Simulation summary

At the DFT-r2SCAN level, La6InSn2 (P-62m) shows a computed bandgap energy of 0.00 eV. According to AM05, CoPtNiSi3 (Pmm2) (-3.6% uniaxial strain along [100], other dimensions held) has a DOS within ~0.2 eV of EF of 0.531 states/eV per atom.